compound, space group, system, theory, remark, result, experiment
CePdAs(10-13) surface, #194, -, r2SCAN+rVV10, -, surface energy 1.37 J/m2, -
Sn2Sb2Te4S, #164, -, "the study of doping limits (r2SCAN+rVV10, against HSE06's band edges)", -, n-type doping limit below the conduction-band bottom 0.423 eV; p-type doping limit above the valence-band top -0.33 eV, -
BeP2, #15, point defect Ti_{P}, "r2SCAN, against HSE06's band edges", -, "defect's donor level, below the conduction-band bottom 0.61 eV; defect's deepest level, from the nearer band edge 0.61 eV", -
Ba15FeP48, #1, -, r2SCAN+rVV10, -, bulk modulus 45 GPa, -
Hf2Ti3C4(31-2) surface, #12, slab: large, "BEEF-vdW, on RPBE's structures", -, adsorption energy of Cl by BEEF-vdW -2.49 eV, -
PrYAl6, P-6m2, -, r²SCAN, -, elongation of the equilibrium shape 1.21; flatness of the equilibrium shape 1; share of the equilibrium shape on its main form of face 45 %; mean surface energy of the equilibrium shape 1.22 J/m²; formation energy of a 5 nm particle -0.269 eV per atom; sphericity of the equilibrium shape 0.95, -
Cu16WMo7O32, #23, -, r2SCANh, -, net moment 0.00 μB/atom, -
ordered GaSb0.5P0.5(110) surface, #122, -, r2SCAN+rVV10, -, ionization energy 5.11 eV, -
CoSiO3, Pbca, -, HSE, -, computed band gap 4.34 eV, -
FeTe, #119, -, r2SCAN+rVV10, -, density 5.53 g/cm³; cohesive energy 3.62 eV/atom, "FeTe (P4/nmm): density 6.8 g/cm³, cohesive energy 650 kJ/mol (heats of formation)"
rhombohedral LiNbO3, #161, -, G₀W₀@r2SCAN (with r2SCAN's spin-orbit coupling added), -, computed least direct gap by G0W0 with spin-orbit coupling 5.41 eV; computed excess of the least direct gap over the band gap by G0W0 with spin-orbit coupling 0.08 eV, -
MgZn31O16Se16, C2, (20-1) surface, r²SCAN, -, surface energy 0.66 J/m2, -
Ni2VTe3, #11, -, r²SCAN, -, energy of formation -0.36 eV/atom, -
hexagonal Nb5Si3(11-22) surface, -, -, GGA-PBEsol, -, work function 4.20 eV, -
ScGe2, Cmcm, dilute Ta solute, r²SCAN, -, heat of solution of Ta -0.62 eV; heat of solution of Ta at saturation 0.25 eV; change of volume by one atom of Ta -8.8 Å³; binding energy of Ta with a vacancy 0.09 eV, -
Ba23Sr8CaO32, #123, -, r2SCAN0, -, density 5.76 g/cm³; energy above competing phases 45 meV/atom, -
Sr2BeN2, #139, -, HSE, -, computed least direct gap 1.83 eV; computed band gap with spin-orbit coupling 1.79 eV, -
HfCu, P4/nmm, (001) surface, RPBE, "on (001), with the saddle 0.01 eV below the gas", barrier to splitting gaseous O2 in RPBE 0.00 eV, -
CaPd2Cu, #139, -, r²SCAN, -, bulk modulus 100 GPa, -
Cu3Au-type ZrIr3, -, -, r²SCAN, -, density 17.92 g/cm³; energy above competing phases -129 meV/atom; cohesive energy 7.57 eV/atom; states at Fermi level 0.63 per eV per atom, -
MgPt2Ga2, #59, -, r²SCAN, -, density 11.01 g/cm³; energy above competing phases 22 meV/atom; cohesive energy 4.47 eV/atom; states at Fermi level 0.32 per eV per atom, -
RbBi4Se7, #12, -, r2SCAN+rVV10, -, volume 32.5 Å³/atom, -
TcCd8Zn7Si16P32, #5, -, r²SCAN, -, energy of formation -0.30 eV/atom, -
Zr4Cu2O, #227, -, r2SCAN+rVV10, -, largest atomic moment 0.14 μB; magnetisation 0.12 T; size of the spin polarisation at Fermi level 13 %; lead of parallel spins over the best other order 15 meV per magnetic atom, -